Formula & Space group & System & Theory & Remark & Result \\
\hline
orthorhombic Ba$_2$ZnBi$_2$ & Ibam & C$_{Bi}$ center, growth conditions giving the lowest defect formation energy & r2SCAN+rVV10 with HSE06 band edges & further charges may be stable & formation energy with Fermi level in mid gap 3.77 eV \\
triclinic Ba$_3$Al$_4$O$_9$ & P$\bar{1}$ & (010)-oriented surface, outermost layer O, subsurface 2 Al, from the bulk band edges & DFT-r2SCAN & - & electron affinity 1.35 eV \\
cubic BaAuGa & P2$_1$3 & (100)-oriented surface, outermost layer Ga, subsurface Ba & DFT-r2SCAN & - & tensile surface stress averaged over directions 0.4 N/m \\
kesterite-type CZTSe & - & V$_{Se}$ center, growth conditions giving the lowest defect formation energy & r2SCAN with HSE06 band edges & further charges may be stable & formation energy with Fermi level at valence band top (charge 0) 1.38 eV \\
alpha-germanium selenide & Pnma & Ge$_{Se}$ center, growth conditions giving the lowest defect formation energy & r2SCAN+rVV10 with HSE06 band edges & further charges may be stable & formation energy with Fermi level at valence band top (charge 0) 1.88 eV; formation energy with Fermi level at valence band top (charge -1) 2.45 eV; formation energy with Fermi level at valence band top (charge -2) 2.96 eV \\
triclinic IrP$_3$O$_9$ & P$\bar{1}$ & V$_{O}$ center, 2i site at (0.33, 0.88, 0.07) & r2SCAN with HSE06 band edges & further charges may be stable & emission width at 300 K (hole capture at charge -1) 0.81 eV \\
AgInTe2 & I-42d & Ag on In's site, in the growth that favours it most & r2SCAN+rVV10 with HSE06 band edges & - & formation energy with Fermi level at valence band top (charge 0) 1.30 eV; formation energy with Fermi level at valence band top (charge -1) 1.42 eV; formation energy with Fermi level at valence band top (charge -2) 1.86 eV \\
monoclinic Na$_3$GaB$_4$O$_9$ & P2$_1$/m & (001)-oriented surface, outermost layer GaO, subsurface 2 O & DFT-r2SCAN & - & filled surface states above valence top 1.63 eV; empty surface states below conduction bottom 0.38 eV; tensile surface stress averaged over directions -0.8 N/m \\
triclinic AgV$_2$F$_{12}$ & P$\bar{1}$ & - & DFT-HSE06 & - & calculated layer band gap 3.03 eV \\
CoMoF6 & R-3 & (0001) surface, ending in Co over 3 F, from the bulk band edges & DFT-HSE06 & - & electron affinity 6.75 eV \\
In$_{0.367}$Ga$_{0.633}$N & P6$_3$mc & random substitutional alloy & DFT-HSE06 & - & calculated band gap 1.98 eV \\
Mo2N & Pmmn & (001) surface, ending in N over Mo & DFT-r2SCAN & - & tensile surface stress averaged over directions 3.7 N/m \\
cubic Li$_2$PdSb & F$\bar{4}$3m & (100)-oriented surface, outermost layer a half-occupied layer of LiPd, subsurface LiSb & DFT-r2SCAN & - & outer atoms move out from slab middle (Li) 0.02 Å; outer atoms move out from slab middle (Pd) -0.49 Å \\
trigonal InGeS$_3$ & P$\bar{3}$1m & V$_{Ge}$ center & r2SCAN+rVV10 with HSE06 band edges & further charges may be stable & unpaired electrons (charge +2) 0.00; unpaired electrons (charge +1) 1; unpaired electrons (charge 0) 0.00; unpaired electrons (charge -2) 0.00 \\
monoclinic Sr$_2$P$_2$S$_6$ & P2$_1$/c & - & DFT-r2SCAN & - & nearest neighbours (P–S) 2.02 Å; nearest neighbours (Sr–S) 3.06 Å \\
monoclinic HfV$_3$O$_9$ & Cc & (110)-oriented surface, outermost layer O, subsurface O, O and HfVO and, on the other side, outermost layer V, subsurface O & r2SCAN+U & - & mean surface energy 0.70 J/m²; mean tensile surface stress averaged over directions 0.1 N/m \\
tetragonal Ho$_2$Au$_2$Sn & P4$_2$/mnm & (101)-oriented surface, outermost layer HoAu, subsurface Sn & DFT-r2SCAN & - & tensile surface stress averaged over directions 0.8 N/m \\
SrSe2O5 & P-1 & (100) surface, ending in O over O and 2 Se, from the bulk band edges & DFT-HSE06 & - & ionization potential 7.47 eV \\
CrB-type ScSi & Cmcm & neutral Si vacancy, Si-rich & DFT-r2SCAN & - & unrelaxed formation energy 2.69 eV \\
silicon & - & Sn$_{Si}$-Fe$_{i}$ complex & DFT-HSE06 & - & net spin moment (charge +1) 3 μB; net spin moment (charge 0) 2 μB \\
monoclinic Ba$_4$SrAu$_3$ & Cc & (132)-oriented surface, outermost layer Ba$_3$Sr$_{0.5}$Au$_2$ (out of Ba$_4$SrAu$_3$), subsurface Ba$_4$SrAu$_3$ and, on the other side, outermost layer BaSr$_{0.5}$Au (out of Ba$_4$SrAu$_3$), subsurface Ba$_4$SrAu$_3$ & DFT-r2SCAN & - & mean surface energy 0.50 J/m²; mean tensile surface stress averaged over directions 0.2 N/m \\
double perovskite strontium copper tellurate & - & - & DFT-r2SCAN & - & energy above hull 0.0 meV/atom; cohesive energy 4.71 eV/atom; density 6.11 g/cm³; formation energy with spin-orbit coupling -2.018 eV/atom \\
zincblende SiGe & - & Ga$_{Si}$-F$_{i}$ complex, atomically ordered alloy & DFT-r2SCAN & Ga_Si–F_i can rearrange into a lower defect; F_i can rearrange into a lower defect & binding energy (positive if they attract) (Ga_Si(-1) + F_i(-1) → Ga_Si–F_i(-2)) -0.34 eV \\
triclinic Cu$_5$Cr$_2$O$_{10}$ & P$\bar{1}$ & - & DFT-r2SCAN & - & magnetic moment 0.18 μB/atom \\
4H-SiC & P63mc & C on Si's site next to C on Si's site & DFT-HSE06 & - & binding energy (positive if they attract) (C_Si(0) + C_Si(0) + 2 h⁺ → C_Si–C_Si(+2)) 0.29 eV; binding energy (positive if they attract) (C_Si(0) + C_Si(0) + h⁺ → C_Si–C_Si(+1)) 0.13 eV; binding energy (positive if they attract) (C_Si(0) + C_Si(0) → C_Si–C_Si(0)) -0.10 eV \\
Sc8RhPd2 & C2/m & (001) surface, ending in ScPd over Sc & DFT-r2SCAN & - & work function 3.14 eV \\
orthorhombic Y$_3$ScO$_6$ & Cmc2$_1$ & Sc$_{i}$ center & r2SCAN with HSE06 band edges & further charges may be stable & unpaired electrons (charge +3) 0.00; unpaired electrons (charge +2) 1 \\
monoclinic Sr$_2$ZnTeO$_6$ & C2/m & (110)-oriented surface, outermost layer a half-occupied layer of Zn, subsurface O & DFT-r2SCAN & - & filled surface states above valence top 0.21 eV; tensile surface stress averaged over directions -0.8 N/m \\
tetragonal CrTaF$_6$ & I4/mmm & - & DFT-r2SCAN & - & nearest neighbours (Ta–F) 1.91 Å; nearest neighbours (Cr–F) 1.97 Å \\
Na4P4O8N4H4·2H2O & C2/c & (100) surface, ending in half a plane of Na2H2 over O & DFT-r2SCAN & - & tensile surface stress averaged over directions 0.1 N/m \\
hexagonal TbAgPb & P6$_3$mc & Si in dilute solid solution & DFT-r2SCAN & it replaces Pb; with a chemical potential of -0.69 eV for the replaced atom & heat of solution from its element -0.67 eV \\
alpha-quartz silica & - & As$_{Si}$-Zr$_{Si}$ complex & DFT-HSE06 & the host may rearrange around As_Si–Zr_Si(-1) & net spin moment (charge -1) 0 μB \\